Calculated properties

| Formula | Space group | Case | Method | Result |
|---|---|---|---|---|
| K2CuBi | Cmcm | - | r2SCAN meta-GGA | computed energy band gap 1.12 eV |
| Ca2MgAl3 | R-3m | - | HSE06 hybrid DFT | K_0 49 GPa |
| LaCu2B2C | I4/mmm | on the lattice of LaIr2B2C | vdW-DF-cx | computed energy band gap 0.00 eV |
| NiFeP | P-62m | shear strain of +3.6% between the [11-20] and [0001] directions | SevenNet-l3i5 (machine-learned potential) | lowest optical-branch frequency at the BZ center (negative for an imaginary mode) 58.64 1/cm |